Computed values

Within LDA, an isolated sheet of Pt3Se4Te2 (space group P3m1) (2L) (remark: doubtful) is found to have a work function φ of 5.08 eV.
The (10-10) surface of NiFe (space group R-3m) (5.1 Å film) was studied in LDA, where its work function φ equals 4.59 eV.